According to r²SCAN-D4/SMD//B3LYP-D4 with 12 explicit outer waters, the couple [WOF₄(H₂O)]⁻(aq)/[WF₄(OH)₂]²⁻(aq) (remark: the method's mean absolute error on like measurements is 0.30 V) has a standard reduction potential vs. SHE of -1.25 V. At the r²SCAN-D4/SMD//B3LYP-D4 with 12 explicit outer waters level, the [TiF(OH)₃(H₂O)₂]/[TiF(OH)₃(H₂O)₂]⁻ half-cell couple (aq) (remark: the method's mean absolute error on like measurements is 0.30 V) shows a standard reduction potential vs. SHE of -1.22 V. According to ωB97M-V/SMD//B3LYP-D4 with no outer waters and a literature proton hydration energy, the aqueous half-reaction [Cu(HO2)(H2O)5]²⁺ + e⁻ ⇌ [Cu(HO2)(H2O)4]⁺ + H2O (ligand, in any protonation state: peroxide) (remark: this method missed its lab check; the method's mean absolute error on like measurements is 0.49 V; a ligand is largely a radical, so the oxidation state is only formal) has a standard reduction potential vs. SHE of 1.53 V. According to ωB97M-V/SMD//B3LYP-D4 with 12 explicit outer waters, the electrode reaction [NiF(H₂O)₅]²⁺ + e⁻ → [NiF(H₂O)₅]⁺ (aq) (remark: the method's mean absolute error on like measurements is 0.19 V; a species may have a lower form) has a standard reduction potential vs. SHE of 2.80 V. At the r²SCAN-D4/SMD//B3LYP-D4 with no outer waters level, the aqueous half-reaction [WOF3(H2O)2] + H⁺ + e⁻ ⇌ [WF3(OH)(H2O)2] (remark: the same calculation in ωB97M-V/SMD missed its lab check; the method's mean absolute error on like measurements is 0.26 V) shows a standard reduction potential vs. SHE of -1.03 V. At the r²SCAN-D4/SMD//B3LYP-D4 with no outer waters level, the half-cell reaction [WOCl₂(OH)₂(H₂O)]⁻(aq) + H⁺(aq) + e⁻ ⇌ [WCl₂(OH)₃(H₂O)]⁻(aq) (remark: the same calculation in ωB97M-V/SMD missed its lab check; the method's mean absolute error on like measurements is 0.26 V) shows a standard reduction potential vs. SHE of -0.90 V. At the ωB97M-V/C-PCM//B3LYP-D4 with no outer waters and a literature proton hydration energy level, the 0/−1 couple [WO₂F(OH)(H₂O)₂]/[WOF(OH)₃]⁻ in water, with H₂O released (remark: the same calculation in ωB97M-V/SMD missed its lab check) shows a standard reduction potential vs. SHE of -0.40 V. According to ωB97M-V/SMD//B3LYP-D4 with 12 explicit outer waters, the aqueous half-reaction [GeF(OH)3(H2O)] + 2 e⁻ ⇌ [GeOF(OH)]²⁻ + 2 H2O (remark: the method's mean absolute error on like measurements is 0.19 V) has a standard reduction potential vs. SHE of -0.90 V. According to LC-ωPBE-D3(BJ)/SMD//B3LYP-D4 with no outer waters and a literature proton hydration energy, the [TiF₂(OH)₂(H₂O)₂]/[TiF₂(OH)₂(H₂O)₂]⁻ half-cell couple (aq) (remark: the same calculation in ωB97M-V/SMD missed its lab check; the method's mean absolute error on like measurements is 0.44 V) has a standard reduction potential vs. SHE of -0.82 V. According to LC-ωPBE-D3(BJ)/SMD//B3LYP-D4 with no outer waters and a literature proton hydration energy, the electrode reaction [TiCl(OH)(H₂O)₄]²⁺ + e⁻ → [TiCl(OH)(H₂O)₄]⁺ (aq) (remark: the same calculation in ωB97M-V/SMD missed its lab check; the method's mean absolute error on like measurements is 0.44 V) has a standard reduction potential vs. SHE of 0.99 V. According to r²SCAN-D4/SMD//B3LYP-D4 with no outer waters and a literature proton hydration energy, the aqueous half-reaction [Ni(H2O2)(O2)(H2O)4]⁺ + e⁻ ⇌ [Ni(HO2)2(H2O)4] (ligand, in any protonation state: peroxide) (remark: the same calculation in ωB97M-V/SMD missed its lab check; the method's mean absolute error on like measurements is 0.26 V; a ligand is largely a radical, so the oxidation state is only formal) has a standard reduction potential vs. SHE of 0.07 V. At the ωB97M-V/C-PCM//B3LYP-D4 with no outer waters and a literature proton hydration energy level, the aqueous half-reaction [WO2F2(OH)(H2O)]⁻ + e⁻ ⇌ [WOF2(OH)3]²⁻ (remark: the same calculation in ωB97M-V/SMD missed its lab check) shows a standard reduction potential vs. SHE of -1.16 V. According to ωB97M-V/C-PCM//B3LYP-D4 with no outer waters, the aqueous half-reaction [TiOCl2(OH)2]²⁻ + H2O + H⁺ + e⁻ ⇌ [TiCl2(OH)3(H2O)]²⁻ (remark: the same calculation in ωB97M-V/SMD missed its lab check) has a standard reduction potential vs. SHE of -0.32 V. According to r²SCAN-D4/SMD//B3LYP-D4 with 12 explicit outer waters, the aqueous half-reaction [TiF(OH)(H2O)4]²⁺ + H⁺ + e⁻ ⇌ [TiF(H2O)5]²⁺ (remark: the method's mean absolute error on like measurements is 0.30 V; a structure keeps a stray imaginary mode) has a standard reduction potential vs. SHE of -0.33 V. At the ωB97M-V/C-PCM//B3LYP-D4 with no outer waters level, the aqueous half-reaction [WO2F3(OH)]²⁻ + H⁺ + e⁻ ⇌ [WOF3(OH)2]²⁻ (remark: the same calculation in ωB97M-V/SMD missed its lab check) shows a standard reduction potential vs. SHE of -0.50 V. At the ωB97M-V/SMD//B3LYP-D4 with no outer waters and a literature proton hydration energy level, the aqueous half-reaction [WO2F2(H2O)2] + e⁻ ⇌ [WOF2(OH)2]⁻ + H2O (remark: this method missed its lab check; the method's mean absolute error on like measurements is 0.49 V) shows a standard reduction potential vs. SHE of -0.32 V. According to ωB97M-V/SMD//B3LYP-D4 with 12 explicit outer waters plus a DLPNO-CCSD(T) correction found without them, the half-reaction [As(C₆H₄O₂)(OH)₄]⁻(aq) + 2 H⁺(aq) + 2 e⁻ → [AsO(C₆H₄O₂)]⁻(aq) + 3 H₂O (ligand, in any protonation state: catecholate) (remark: the method's mean absolute error on like measurements is 0.08 V) has a standard reduction potential vs. SHE of 0.67 V. According to PBE0-D3(BJ)/SMD//B3LYP-D4 with 12 explicit outer waters, the aqueous [Ni(HO₂)(H₂O₂)(O₂)(H₂O)₃]/[Ni(HO₂)₃(H₂O)₃]⁻ redox couple (ligand, in any protonation state: peroxide) (remark: the method's mean absolute error on like measurements is 0.19 V; a ligand is largely a radical, so the oxidation state is only formal) has a standard reduction potential vs. SHE of 0.53 V. At the LC-ωPBE-D3(BJ)/SMD//B3LYP-D4 with no outer waters and a literature proton hydration energy level, the aqueous [WOF(OH)₂(H₂O)₂]/[WF(OH)₄(H₂O)]⁻ redox couple (remark: the same calculation in ωB97M-V/SMD missed its lab check; the method's mean absolute error on like measurements is 0.44 V) shows a standard reduction potential vs. SHE of -1.26 V. According to ωB97M-V/SMD//B3LYP-D4 with no outer waters and a literature proton hydration energy, the [Cu(C₇H₆N₂)(H₂O)₅]²⁺/[Cu(C₇H₆N₂)(H₂O)₂]⁺ + 3 H₂O couple in water (ligand, in any protonation state: benzimidazole) (remark: this method missed its lab check; the method's mean absolute error on like measurements is 0.49 V) has a standard reduction potential vs. SHE of 0.86 V. At the ωB97M-V/SMD//B3LYP-D4 with no outer waters and a literature proton hydration energy level, the [Cu(H₃SiO₄)₂(H₂O)₄]/[Cu(H₃SiO₄)₂]⁻ + 4 H₂O couple in water (ligand, in any protonation state: silicate) (remark: this method missed its lab check; the method's mean absolute error on like measurements is 0.49 V) shows a standard reduction potential vs. SHE of 0.66 V. According to r²SCAN-D4/SMD//B3LYP-D4 with no outer waters and a literature proton hydration energy, the aqueous half-reaction [WOF2(OH)2]⁻ + H2O + e⁻ ⇌ [WF2(OH)4]²⁻ (remark: the same calculation in ωB97M-V/SMD missed its lab check; the method's mean absolute error on like measurements is 0.26 V) has a standard reduction potential vs. SHE of -1.97 V. At the PBE0-D3(BJ)/SMD//B3LYP-D4 with 12 explicit outer waters level, the aqueous [VOF(OH)(H₂O)₃]/[VF(OH)₃(H₂O)₂]⁻ redox couple (remark: the method's mean absolute error on like measurements is 0.19 V; a structure keeps a stray imaginary mode) shows a standard reduction potential vs. SHE of 0.02 V.